DFT results

[DFT (r2SCAN)] C40 TaGe2, [0001]–[1-100] shear strain: +2.25%: average distance from each atom to its closest neighbor = 2.652 Å, shortest Ta–neighbor distance in the first coordination shell = 2.658 Å, longest Ta bond length in the first coordination shell = 2.896 Å
[DFT (r2SCAN)] TaTiSi2As2 (P4mm), keeping the TaVSi2As2 lattice: average distance from each atom to its closest neighbor = 2.565 Å, mean distance d_avg of the 9 nearest atoms from the Ti site = 2.616 Å
[DFT (r2SCAN)] alpha-AgGaO2 (R-3m), -3% biaxial strain in the (0001) plane, other dimensions held: average distance from each atom to its closest neighbor = 1.993 Å, shortest Ga–neighbor distance in the first coordination shell = 1.964 Å, longest Ga bond length in the first coordination shell = 1.964 Å
[DFT (r2SCAN)] AuZn3 (P6_3/mmc), keeping the PdZn3 lattice: average distance from each atom to its closest neighbor = 2.679 Å, mean distance d_avg of the 12 nearest atoms from the Au site = 2.702 Å
[DFT (r2SCAN)] Hf2Ta2CN3 (P4mm), keeping the Hf2Zr2CN3 lattice: average distance from each atom to its closest neighbor = 2.229 Å, mean distance d_avg of the 6 nearest atoms from the Ta site = 2.295 Å
[DFT (r2SCAN)] LiBaScAs2 (I-4m2), keeping the LiBaScP2 lattice: average distance from each atom to its closest neighbor = 2.774 Å, mean distance d_avg of the 4 nearest atoms from the As site = 2.594 Å
[r2SCAN+D3(BJ)] tetradymite-type Bi2Se2Te, biaxially strained by +1.5% in the (0001) plane, cell otherwise fixed: average distance from each atom to its closest neighbor = 2.959 Å, shortest Bi–neighbor distance in the first coordination shell = 2.885 Å, longest Bi bond length in the first coordination shell = 3.252 Å
[DFT (r2SCAN)] ordered Mg0.5Zn0.5O (P-3m1), +1% strain along [0001], no Poisson relaxation: average distance from each atom to its closest neighbor = 2.120 Å, shortest O–neighbor distance in the first coordination shell = 2.101 Å, longest O bond length in the first coordination shell = 2.148 Å
[hybrid DFT (HSE06)] Ag2BiGaSe4 (I-4), keeping the Ag2InGaSe4 lattice: average distance from each atom to its closest neighbor = 2.492 Å, mean distance d_avg of the 4 nearest atoms from the Bi site = 2.781 Å
[DFT (r2SCAN)] BaPt2Ni (R-3m), keeping the BaIr2Ni lattice: average distance from each atom to its closest neighbor = 2.686 Å, mean distance d_avg of the 6 nearest atoms from the Pt site = 2.559 Å
[DFT (r2SCAN)] AlB2P2As (I-4m2), biaxially strained by +2% in the (001) plane, cell otherwise fixed: average distance from each atom to its closest neighbor = 2.120 Å, shortest Al–neighbor distance in the first coordination shell = 2.326 Å, longest Al bond length in the first coordination shell = 2.326 Å
[DFT (r2SCAN)] tetragonal HfO2, biaxially strained by -3.6% in the (001) plane, cell otherwise fixed: average distance from each atom to its closest neighbor = 2.020 Å, shortest O–neighbor distance in the first coordination shell = 2.020 Å, longest O bond length in the first coordination shell = 2.020 Å